First-principles data

H-covered Si(110) surface, apart from the reacting sites, reaction SiHCl3(g) → SiHCl2* + Cl* (dissociative adsorption; SiHCl2 goes to the Ge atom and Cl to the Si atom) at two bonded surface atoms (bare Si and bare Ge), surface cell area 1.25 nm² by transition-state theory on r2SCAN+rVV10 (remark: this method missed its lab check on barriers) → base-10 logarithm of the rate constant (s⁻¹) at 800 °C, with the adsorbed state as the initial state 10.3, base-10 logarithm of the rate constant (s⁻¹) at 1000 °C, with the adsorbed state as the initial state 10.5
low-cristobalite SiO₂(101) carrying 4.9 single (Q³) SiOH groups per 100 Å², reaction O-AlMe2* + NH2 → O-AlMe(CH2)* + NH3 (hydrogen abstraction by a radical; following O-H* + AlMe3 → O-AlMe2* + CH4; the grafted Al is bonded to one O and one OH of the surface), 1.63 nm² surface cell by transition-state theory on r2SCAN+rVV10 (remark: not checked against measurements; depends by tenths of an eV on whether the radical is hydrogen-bonded; depends on whether the radical takes a hydrogen bond) → log_10 k(300 °C) for barrier crossing by the adsorbed reactant (k in s⁻¹) 11.1, log_10 k(400 °C) for barrier crossing by the adsorbed reactant (k in s⁻¹) 11.3